Computed values

Calculations on kesterite ZnCu2GeSe4 with r2SCAN yield a D_calc of 5.54 g/cm³, an energy above the convex hull of competing phases of 3 meV/atom and a cohesive energy of the solid of 3.35 eV/atom. In the lab, ZnCu2GeSe4 (tetragonal) shows a density of 5.54 g/cm³. Calculations on KCuAlO3 (Pmma) with r²SCAN+U yield a D_calc of 3.48 g/cm³ and an energy above the convex hull of competing phases of 85 meV/atom. Calculations on Co2O3 (Pbcn, orthorhombic) with r2SCAN yield a D_calc of 6.76 g/cm³, an energy above the convex hull of competing phases of 43 meV/atom and a cohesive energy of the solid of 4.88 eV/atom. Experimentally, Co2O3 (phase not stated) has a density of 5.18 g/cm³ (given as specific gravity). With LDA, we obtain for half-Heusler PtTiSb a D_calc of 10.44 g/cm³, an energy above the convex hull of competing phases of 135 meV/atom and a density of states at the Fermi level of 1.12 per eV per atom. With r2SCAN, we obtain for Al2ZnSi4P2S (R3m, rhombohedral) a D_calc of 2.67 g/cm³, an energy above the convex hull of competing phases of 41 meV/atom and a cohesive energy of the solid of 4.16 eV/atom. With r2SCAN, we obtain for Al2Ca3Sb4 (Pnnm, orthorhombic) a D_calc of 4.17 g/cm³, an energy above the convex hull of competing phases of 7 meV/atom and a cohesive energy of the solid of 3.47 eV/atom. With r²SCAN+rVV10, we obtain for Bi3Na (Cmmm, orthorhombic) a D_calc of 8.44 g/cm³, an energy above the convex hull of competing phases of 45 meV/atom, a cohesive energy of the solid of 2.33 eV/atom and a density of states at the Fermi level of 0.31 per eV per atom. Calculations on In2Se3 (Cmc21, orthorhombic) with r²SCAN+rVV10 yield a D_calc of 5.93 g/cm³, an energy above the convex hull of competing phases of 5 meV/atom and a cohesive energy of the solid of 3.35 eV/atom. In experiments on In2Se3 (orthorhombic), the density is 5.67 g/cm³. In experiments on In2Se3 (phase not stated), the cohesive energy is 3.05 eV per atom (heats of formation).